Calculated properties

a-InGaZnO (In:Ga:Zn = 1:1:4), O atom (bonded to 2 In and 2 Zn; 3.36 Å from the defect) at an O vacancy (charge 0; the missing O was bonded to 2 In and 2 Zn; nearest metals In at 1.5 Å, Zn at 1.8 Å, Zn at 2.2 Å, Ga at 3.0 Å and In at 3.1 Å) by r2SCAN (remark: not checked against measurements; a learned potential made the glass; with the core hole its sign may differ) → initial-state contribution to the O 1s binding energy shift from the average over O atoms in the defect-free film -0.21 eV, initial-state O 1s core-level binding energy shift relative to the same atom in the defect-free structure -0.21 eV
amorphous Ga-Zn oxide (Ga:Zn = 2:1), O atom (bonded to 3 Ga at 1.87 to 1.92 Å) (the lower in coupling of 2 such), defect-free, quenched sample 7 by r2SCAN (remark: such values missed their lab check; a learned potential made the glass) → nuclear quadrupole coupling constant C_Q of ¹⁷O 5.50 MHz, electric field gradient asymmetry parameter 0.45
rupture of the In–P bond of In(OH)2(H2O)-PH2 (a molecular model of InP) on attack by acetic acid in water, 3 further explicit waters, etchant at 1 mol/L, a path on which the metal first binds the new group by PBE0-D3(BJ)/SMD//B3LYP-D4 (remark: this method missed its lab check; the change with temperature is unreliable; the metal has fewer neighbors than in many solids, so may react far more easily than its film; the metal may hold too few waters; ωB97M-V's barriers on metals are below measured ones) → common logarithm of the transition-state theory (TST) rate per bond per second in 1 molar etchant at 80 °C -1.0
wurtzite GaN alloyed with Ca and Sn at 4.17% and 4.17% of the cation sites, respectively, stress-free, one quasi-random Ga44Ca2Sn2N48 cell by r2SCAN+rVV10 → (Z*11 + Z*22)/2 of Ga, mean, with axis 3 along c 2.65 e, mean c-axis Born effective charge of Ga 2.78 e, (Z*11 + Z*22)/2 of Ca, mean, with axis 3 along c 2.15 e, mean c-axis Born effective charge of Ca 2.28 e, (Z*11 + Z*22)/2 of Sn, mean, with axis 3 along c 3.24 e, mean c-axis Born effective charge of Sn 3.46 e
monoclinic ZrO2, yttrium substituting for zirconium complexed with carbon substituting for oxygen, charge -1, on the O site with 4 Zr at 2.15 to 2.27 Å by r2SCAN (remark: such values missed their lab check, which had only other elements) → Zr 3d initial-state CLS (binding-energy scale, perfect-crystal reference) of one atom at a distance of 2.6 Å from the defect centre -1.07 eV, Zr 3d initial-state CLS (binding-energy scale, perfect-crystal reference) of one atom at a distance of 2.7 Å from the defect centre -0.88 eV, Zr 3d initial-state CLS (binding-energy scale, perfect-crystal reference) of one atom at a distance of 3.0 Å from the defect centre -0.37 eV
aminated m-HfO2(001) with 3.8 bridging NH2/nm² and 3.8 bridging OH/nm², surface Hf atom (bonded to 6 O, and to F of the adsorbate; 1.6 Å below the adsorbate-free surface's top heavy atom) beside reacted HF (split into F (on Hf) and H (on N)), coverage 0.95 per nm² by r2SCAN ΔSCF on r2SCAN+rVV10 geometries (remark: its lab check passed, but had no case like this; the surface is metastable, as it has a lower form; other products may be lower; less sure for a transition metal in a compound) → ΔEB(Hf 4f7/2) relative to the substrate line 0.24 eV, Hf 4f7/2 CLS in the initial-state approximation, relative to the substrate peak 0.04 eV, Hf 4f7/2 XPS shift due to final-state effects, measured from the substrate's own peak 0.20 eV
bare Si0.5Ge0.5(100) slab with surface dimers buckled in a p(2 × 2) pattern, C atom (in C2H6Ga; bonded to 3 H and Ga; one of 2 alike) of reacted GaMe3 (split into C2H6Ga (on Ge) and CH3 (on Si)), coverage 0.82 per nm² by r2SCAN ΔSCF on r2SCAN+rVV10 geometries (remark: not checked against measurements; one random arrangement of the alloy; other products may be lower) → C 1s core-level shift (CLS) referenced to C with 3 H and one Ga as bonded neighbors in the free TMGa molecule -0.80 eV, ground-state (initial-state) contribution to the C 1s CLS relative to C bonded to 3 H and Ga in gas-phase GaMe3 0.97 eV, final-state (screening) contribution to the C 1s core-level shift relative to C bonded to 3 H and Ga in gaseous GaMe3 -1.77 eV
near-interface dangling-bond defect on a C atom bonded to three Si atoms, in SiO2 on the polar (0001)/(000-1) surfaces of 4H-SiC, 0.8 Å into the 4H-SiC from interface 2, the C face, (000-1), of 4H-SiC against SiO2, total charge 0, reaction: C• + NH3 → C-NH2 + H by r2SCAN (remark: one path at one site in one model; not checked against measurements) → ΔEIS vs. DB⁰ + NH3(g) 0.84 eV, transition-state energy relative to the isolated neutral dangling bond and gas-phase NH3 2.71 eV, final-state energy on the reaction path, measured from the unreacted neutral dangling bond and isolated NH3 2.01 eV
the aqueous equilibrium [Ru(C6H4O2)2(H2O)2]⁻ ⇌ [Ru(C6H4O2)2(OH)(H2O)]²⁻ + H⁺, ligand, in any protonation state: catecholate by PBE0-D3(BJ)/SMD//B3LYP-D4 with 12 explicit outer waters (remark: the same calculation in ωB97M-V/SMD missed its lab check; the method's mean absolute error on like measurements is 2.2 log units) → pK_a at 25 °C 7.7
near-interface V_O, amorphous Al2O3 on 1L WSe2, 4.1 Å into the amorphous Al2O3 from interface 1, at a site bonded to 4 Al by HSE06+D3(BJ) (remark: one site in one model; includes a wider rearrangement of the stack; not converged with the cell's size; an unsure charge correction; a lower structure may be missing; this method missed its lab check) → U_eff (q = +1) -1.02 eV
am-InGaZnO4 with a surface OH concentration of 6.9 per nm², N atom (in C4H12HfN2; bonded to 2 C and Hf, and to Ga of the surface) of the adsorbed product of the step O-H* + O-Hf(NMe2)3* → (O)2Hf(NMe2)2* + HNMe2 (earlier: Hf(NMe2)4 binds at O-H and loses NMe2 as HNMe2), coverage 0.86 per nm² by HSE06 ΔSCF on r2SCAN+rVV10 geometries (remark: its lab check passed, but had no case like this; one small patch, and a learned potential made the glass; the surface is metastable, as it has a lower form; the product may have lower forms) → N 1s binding energy (referenced to the vacuum level of the adsorbate-free surface, calibrated to one measured line) 403.27 eV
Bi segregant at the O-terminated Mo(110)/SiO2(0001) coincidence interface (SiO2 as α-quartz), most stable interstitial site, one solute atom per 1.19 nm², matched at 17:6 surface cells, rotated by 4.7°, SiO2 strained by -0.9% and -4.3% by r2SCAN (remark: not checked against measurements; an idealized interface, with no sites tried inside the SiO2; the partner has distorted) → ΔE_seg (bulk Mo substitutional reference, negative = exothermic segregation) -1.88 eV